When a neutral Sc vacancy in ScGa2AlN4 (space group P-4m2) (32-atom cell) is calculated with HSE06, the calculated widest DOS gap near the Fermi level E_F is 1.459 eV, the calculated HOMO-LUMO gap is 0.000 eV, the total spin moment per cell is 1 μB and the maximum local spin moment is 0.182 μB.

We ran r2SCAN+D3(BJ) on niobium triselenide (space group No. 11) and found that its avg. distance from Se to its 3 NNs is 2.637 angstrom.

When ScMnGe (scandium manganese germanide) (space group No. 157) is calculated with r2SCAN+rVV10, the mean density of states in a window of roughly ±0.4 eV centred on E_F is 0.639 states/eV per atom, the near-E_F spin polarization is -34.06 % and the maximum local spin moment is 3.785 μB.

We ran r2SCAN+rVV10 on a (112̄0)-oriented surface of Co₃Pd₂Ni₃ intermetallic (space group No. 160) (5.1 Å film) (remark: doubtful: it includes the strain energy of another functional's geometry) and found that its γ_surf is 2.31 J m-2.

We ran r2SCAN+rVV10 on FePd₈ intermetallic (space group No. 139) and found that its mean density of states in a window of roughly ±0.2 eV centred on E_F is 0.784 states/eV per atom, its near-E_F spin polarization is -49.63 % and its maximum local spin moment is 3.618 μB.

We ran PBEsol on a (010)-oriented surface of LaYO₄ (lanthanum yttrium oxide) (space group No. 8) (4.0 Å film) and found that its γ_surf is 0.98 J m-2.

When a (010)-oriented surface of CaYO₄ (calcium yttrium oxide) (space group No. 8) (7.5 Å film) is calculated with HSE06 (remark: doubtful: it includes the strain energy of another functional's geometry), the γ_surf is 0.83 J m-2.

When ordered Ge₀.₁₈₇₅Si₀.₈₁₂₅ (space group No. 25) is calculated with GFN1-xTB (tight binding), the calculated widest DOS gap near the Fermi level E_F is 0.212 eV and the calculated HOMO-LUMO gap is 0.212 eV.

When a (001)-oriented surface of In₂SnO₅ (indium tin oxide) (space group No. 63) (10.5 Å film) is calculated with SG4, the EA is 4.90 eV.

We ran r2SCAN on a neutral Ir vacancy in Fe3Ir (space group R-3m) (32-atom cell) and found that its mean density of states in a window of roughly ±0.4 eV centred on E_F is 0.535 states/eV per atom, its near-E_F spin polarization is -32.70 %, its total spin moment per cell is 74.83 μB and its maximum local spin moment is 3.081 μB.

When a Si atom occupying a Ni lattice site (Si_{Ni}) in D011 nickel trialuminide (1 in 8) is calculated with BEEF-vdW (remark: doubtful: it includes the strain energy of another functional's geometry), the energy of substitution is 2.31 eV.

When Li2CaGe (space group Fm-3m) is calculated with r2SCAN, the calculated HOMO-LUMO gap is 0.139 eV.